Simulation summary

Crystal & Symmetry & Case & Functional & Remark & Result \\
\hline
type-VII clathrate SrB$_{3}$C$_{3}$ & - & - & r²SCAN & - & modulus of rigidity 169 GPa; modulus of elasticity in tension 407 GPa \\
Mo2CrNiSi6P12 & P31m & temperature: 300 & Boltzmann equation in PET-MAD, on a structure that the potential relaxed and DFT didn't & - & average lattice thermal conductivity at 300 K from the Boltzmann transport equation with a machine-learned potential 3.97 W/mK; lattice thermal conductivity (LTC) along the highest-LTC direction, MLFF-based BTE, 300 K 5.44 W/mK; LTC in the most thermally resistive direction at 300 K from the phonon Boltzmann equation with MLIP force constants 1.03 W/mK; max/min LTC anisotropy at 300 K (MLIP-BTE) 5.29; directionally averaged lattice thermal conductivity κ$_{L}$ of the isotopically pure crystal at 300 K from the phonon BTE with an ML potential 4.04 W/mK; mean ratio of phonon linewidth to phonon frequency at 300 K from the Boltzmann equation with MLIP force constants 1.13 % \\
ScHgPb & F-43m & - & r²SCAN & - & calculated band gap E$_{g}$ 0.00 eV \\
Sr3Ga3N5 & P-1 & (-111) surface & r²SCAN & - & surface formation energy 0.98 J/m² \\
InSb3O6 & P21 & - & r2SCAN+rVV10 & - & volume per atom 17.1 A^3/atom \\
cubic Sr$_{8}$Zr$_{3}$TiGe$_{4}$O$_{24}$ & Pm$\bar{3}$m, No. 221 & - & r²SCAN & - & density 5.77 g/cm^3; energy relative to competing phases 10 meV/atom; E$_{coh}$ 6.03 eV atom⁻¹ \\
trigonal K$_{2}$Ba$_{6}$Pt$_{3}$ & P$\bar{3}$m1, No. 164 & - & r2SCAN+rVV10 & - & volume per atom 49.4 A^3/atom \\
orthorhombic CuAsTeSe & Pnma, No. 62 & - & r2SCAN+rVV10 & - & formation energy per atom -0.08 eV atom⁻¹ \\
rhombohedral KYTe$_{2}$ & R$\bar{3}$m, No. 166 & - & r²SCAN & - & calculated band gap E$_{g}$ 1.68 eV \\
orthorhombic Mg$_{2}$SnGeN$_{4}$ & Pmn2$_{1}$, No. 31 & - & r2SCAN, for one domain at 0 K & - & magnitude of the longitudinal piezoelectric coefficient d$_{33}$ along c 7.0 pC/N \\
PdCuGe & P-62m & - & r²SCAN & - & E$_{p}$,mid/E$_{p}$,max of the three principal plasma energies 1; solar-weighted absorptance of a planar surface 36 %; light transmittance τ$_{v}$ of a layer of thickness 10 nm under daylight illumination 38 %; plasmonic FOM (−Re ε/Im ε) at 633 nm 0.54; 633 nm reflectivity 60 %; difference in %R between polarizations (λ = 633 nm) 1 points \\
CaNiCo2O6 & Cm & temperature: 300 & Boltzmann equation in the hybrid HSE06 & - & Tr(κ$_{ph}$)/3 at 300 K at the HSE06 level 39.7 W/mK; lowest directional lattice thermal conductivity at 300 K from the Boltzmann transport equation with HSE06 11.04 W/mK; κ$_{ph}$ anisotropy ratio (max/min, 300 K, HSE06-BTE) 5.10; mean ratio of phonon linewidth to phonon frequency at 300 K from the Boltzmann equation with HSE06 force constants 0.40 %; wave-like tunneling fraction of κ$_{L}$ at 300 K from the Boltzmann transport equation with HSE06 1.00 % \\
tetragonal Ca$_{5}$Mg$_{4}$V$_{6}$O$_{24}$ & I4$_{1}$22, No. 98 & temperature: 300 & r2SCAN+U & - & lattice thermal conductivity along the most conductive direction at 300 K (BTE, r2SCAN+U) 3.30 W/mK; average κ$_{L}$ at 300 K without isotope scattering (r2SCAN+U, phonon BTE) 3.13 W/mK; four-phonon scattering fraction for heat-carrying modes at 300 K from the Boltzmann transport equation with r2SCAN+U 4.1 %; Λ$_{50}$ (r2SCAN+U phonon BTE, 300 K) 30.6 nm; a-axis lattice thermal conductivity κ$_{lat}$ at 300 K (r2SCAN+U, phonon BTE) 3.30 W/mK; b-axis κ$_{L}$ at 300 K from the phonon BTE with r2SCAN+U 3.30 W/mK \\
trigonal Ag$_{2}$Be$_{6}$GaAlO$_{10}$ & P$\bar{3}$m1, No. 164 & - & r²SCAN & - & modulus of rigidity 93 GPa; modulus of elasticity in tension 241 GPa \\
trigonal Co$_{2}$AlGe$_{2}$ & P3m1, No. 156 & - & r2SCAN+rVV10 & - & min. mode Gruneisen parameter at Γ (wavenumbers over 50 cm⁻¹) 1.26; Grüneisen parameter γ of the highest Γ-point mode 1.85; Raman pressure coefficient ∂ω/∂p (highest-frequency Raman line) 3.98 cm⁻¹ per GPa; dω/dP of the highest-frequency Γ-point mode 3.98 cm⁻¹ per GPa; frequency of the highest optical mode at q = 0 neglecting LO–TO splitting 377 cm⁻¹; bulk modulus from hydrostatic compression 175 GPa \\
FeSi-type OsSi & - & temperature: 600, bands: hse06, carriers: holes, doping: 19 & perturbation theory (r2SCAN) & - & ion-clamped dielectric constant passed to AMSET 21.0 \\
orthorhombic Cs$_{2}$BeGeTe$_{4}$ & Fddd, No. 70 & - & r2SCAN+rVV10 & - & density 4.59 g/cm^3; energy relative to competing phases 34 meV/atom; E$_{coh}$ 3.12 eV atom⁻¹ \\
K2GaAlO4 & Pbca & - & r²SCAN & - & density 3.37 g/cm^3; energy relative to competing phases 3 meV/atom; E$_{coh}$ 4.86 eV atom⁻¹ \\
Mg6ZnBe5Si6O24 & P1 & - & r2SCAN, at 300 K with vibrations & - & mean atomic volume at T = 300 K (r²SCAN, lattice vibrations included) 10.84 A^3/atom \\
rhombohedral CdGe$_{7}$Te$_{8}$ & R3m, No. 160 & - & r2SCAN+rVV10 & - & calculated band gap E$_{g}$ 0.49 eV \\
cubic BaPt & Fm$\bar{3}$m, No. 225 & - & HSE & - & calculated smallest direct band-gap energy E$_{g}$,dir 0.49 eV; calculated SOC-corrected band gap 0.40 eV; density 8.35 g/cm^3; energy relative to competing phases 156 meV/atom \\
Hf2Ta2C2SbP & P-6m2 & - & GGA-PBEsol & - & density 12.43 g/cm^3; energy relative to competing phases 38 meV/atom; electronic density of states at the Fermi level N(E$_{F}$) 0.428 per eV per atom \\
WAlB & Cmcm & gap: HSE06, wavelength: 365, period: 100, width: 30, height: 180 & r2SCAN, with independent particles & - & optical constant n of the film at a wavelength of 365 nm 4.13; film extinction coefficient at 365 nm 2.42 \\
TlSe-type InGaTe$_{2}$ & - & - & r2SCAN+rVV10 & - & volume per atom 29.8 A^3/atom \\
tetragonal ZrNbAl$_{6}$ & P4/mmm, No. 123 & - & r²SCAN & - & modulus of rigidity 105 GPa; modulus of elasticity in tension 245 GPa \\
Pd2P2O7 & C2/c & - & r²SCAN & - & B$_{0}$ 62 GPa \\
(111)-oriented tetragonal ScZr$_{4}$Os$_{5}$ surface & P4/m, No. 83 & - & r²SCAN & - & surface formation energy 2.85 J/m² \\
(212)-oriented tetragonal TaMo surface & P4/nmm, No. 129 & - & r²SCAN & - & work function Φ 3.91 eV \\
Ta4Fe5Sb4 & P-43m & j: 0.2, double counting: fixed, bands: r2scan, kelvin: 600 & r2SCAN+DMFT at 600 K with J = 0.2 eV and a fixed double counting, paramagnetic, with an assumed rate for phonons & with mostly assumed scattering & DMFT resistivity in the paramagnetic state at 600 K 3868 μΩ·cm; thermopower S (DMFT, PM phase, 600 K) -118 uV/K \\
CaY2S3 & P63/mmc & - & r²SCAN & - & modulus of rigidity 52 GPa; modulus of elasticity in tension 129 GPa \\
monoclinic Mo$_{3}$Te$_{2}$Se$_{4}$ & C2/c, No. 15 & temperature: 300 & r2SCAN+rVV10 & - & lattice thermal conductivity along the most conductive direction at 300 K (BTE, r2SCAN) 30.70 W/mK; isotopically pure average lattice thermal conductivity at 300 K (r2SCAN, BTE) 22.04 W/mK; fractional four-phonon contribution to the inverse lifetime of heat-carrying phonons at 300 K from Boltzmann transport theory at the r2SCAN level 1.9 %; phonon mean free path at 50% cumulative lattice thermal conductivity at 300 K (BTE, r2SCAN) 163.0 nm; κ$_{ph}$,a (300 K, r2SCAN BTE) 30.70 W/mK; lattice thermal conductivity along the b axis at 300 K (BTE, r2SCAN) 30.48 W/mK \\
MgCd2PI3 & Pm & - & DD-RSH-CAM with spin-orbit coupling & - & calculated minimum direct energy gap less the fundamental gap with the dielectric-dependent range-separated hybrid DD-RSH-CAM 0.00 eV \\